Calculated properties

crystal & space group & case & functional & remark & result \\
\hline
rhombohedral BaTiO$_{3}$ & R3m & In substitutional on Ti (InTi), Δμ$_{i}$ = 0 for all elements, relative to the elemental phases & rev-vdW-DF2 with HSE06 band edges & not checked against measurements & defect formation energy with E$_{F}$ halfway between the VBM and CBM 5.55 eV; favored charge state for the Fermi level at the gap center -1 e \\
w-InN & - & Nb substitutional on In (NbIn), Δμ$_{i}$ = 0 for all elements, relative to the elemental phases & HSE06 hybrid DFT & an unsure finite-size correction; a hybrid suits this metal reservoir poorly; not checked against measurements & defect formation energy with E$_{F}$ halfway between the VBM and CBM -4.62 eV; favored charge state for the Fermi level at the gap center 2 e; ΔE$_{f}$(q = +2) with the Fermi energy at the VBM -5.30 eV \\
t-ZrO$_{2}$ & - & B substitutional on O (BO), Δμ$_{i}$ = 0 for all elements, relative to the elemental phases & HSE06 hybrid DFT & an unsure finite-size correction; not checked against measurements & defect formation energy with E$_{F}$ halfway between the VBM and CBM -0.20 eV \\
zinc-blende ZnSe & F-43m & Pd on Zn's site, with the pure elements as reservoirs & rev-vdW-DF2 with HSE06 band edges & not checked against measurements & defect formation energy with E$_{F}$ halfway between the VBM and CBM 2.42 eV; favored charge state for the Fermi level at the gap center 0.00 e \\
Al$_{2}$SbAs & P$\bar{4}$m2 & B substitutional on Al (BAl), atomically ordered alloy, each species in equilibrium with its pure elemental phase & r2SCAN+rVV10 with HSE06 band edges & not checked against measurements & defect formation energy with E$_{F}$ halfway between the VBM and CBM 2.13 eV; favored charge state for the Fermi level at the gap center 0.00 e \\
zincblende CdS & - & I substitutional on S (IS), Δμ$_{i}$ = 0 for all elements, relative to the elemental phases & HSE06 hybrid DFT & not checked against measurements & defect formation energy with E$_{F}$ halfway between the VBM and CBM 0.12 eV; favored charge state for the Fermi level at the gap center 1 e; ΔE$_{f}$(q = +1) with the Fermi energy at the VBM -0.94 eV \\
zincblende AlSb & - & K substitutional on Al (KAl), Δμ$_{i}$ = 0 for all elements, relative to the elemental phases & r2SCAN+rVV10 with HSE06 band edges + a polaron self-interaction correction & not converged with the cell's size; not checked against measurements & defect formation energy with E$_{F}$ halfway between the VBM and CBM 2.30 eV; favored charge state for the Fermi level at the gap center -1 e \\
Ga7AlAs8 & F-43m & interstitial N, an ordered alloy, with the pure elements as reservoirs & r2SCAN with HSE06 band edges & a lower state may be missing; not checked against measurements & defect formation energy with E$_{F}$ halfway between the VBM and CBM 2.29 eV; favored charge state for the Fermi level at the gap center 0.00 e \\
Aurivillius-phase SrBi2Ta2O9 & Cmc21 & Y on Bi's site, with the pure elements as reservoirs & r2SCAN with HSE06 band edges & not checked against measurements & defect formation energy with E$_{F}$ halfway between the VBM and CBM -5.95 eV; favored charge state for the Fermi level at the gap center 0.00 e \\
InAl3P4 & P-43m & interstitial Na, an ordered alloy, with the pure elements as reservoirs & rev-vdW-DF2 with HSE06 band edges & a lower state may be missing; not checked against measurements & defect formation energy with E$_{F}$ halfway between the VBM and CBM 0.96 eV; favored charge state for the Fermi level at the gap center 1 e \\
Al$_{4}$Sb$_{3}$As & P$\bar{4}$3m & Sn substitutional on As (SnAs), atomically ordered alloy, each species in equilibrium with its pure elemental phase & rev-vdW-DF2 with HSE06 band edges & not checked against measurements & defect formation energy with E$_{F}$ halfway between the VBM and CBM 1.61 eV; favored charge state for the Fermi level at the gap center -1 e \\
Mg$_{3}$CdTe$_{4}$ & P$\bar{4}$3m & As substitutional on Cd (AsCd), atomically ordered alloy, each species in equilibrium with its pure elemental phase & rev-vdW-DF2 with HSE06 band edges & not checked against measurements & defect formation energy with E$_{F}$ halfway between the VBM and CBM 1.98 eV; favored charge state for the Fermi level at the gap center 1 e \\